BEEF-vdW gives La2FeAlO6 (space group R-3) (remark: not the ground state) a largest spin moment on one atom of 3.973 μB.
HSEsol gives a (001) slab of cattierite (cobalt disulfide) (slab thickness = 5.4 Å) a net moment of 0.3 μB per atom.
MS-B86bl gives trigonal SrAu₂AgZn₂ (space group P-3m1) (remark: doubtful: it includes the strain energy of another functional's geometry) an energy of formation of -0.4 eV per atom.
PET-OMat-S (machine-learned potential) gives a (110) slab of tetragonal Y₅Te (space group P4/mmm) (slab thickness = 13.4 Å) a surface energy of 0.7 J/m².
rVV10 gives the Ge_Si defect in cubic Ni₇Si (space group Fm-3m) (1 in every 4 substituted) a substitution energy of 0.6 eV.
LDA gives a (110) slab of tetragonal germanium ditelluride (space group I-42d) (slab thickness = 10.3 Å) a calculated band gap of 0.3 eV. When GeTe2 (phase not stated) is measured, the optical gap is 0.82 eV (film, annealed at 100 °C, partly crystallised, Tauc plot).
LDA predicts that a sheet of MnNb2S6 (space group C2/m) (2 layers) (remark: not the ground state) has a density of states within about 0.2 eV of the Fermi level of 0.346 states/eV per atom, a spin polarisation near the Fermi level of -52.25 % and a largest spin moment on one atom of 3.018 μB.
r²SCAN predicts that Ca substituting for Rb in Rb2HgSnTe4 (space group I-42m) (1 in 8) (remark: doubtful: it includes the strain energy of another functional's geometry) has a substitution energy of 0.0 eV.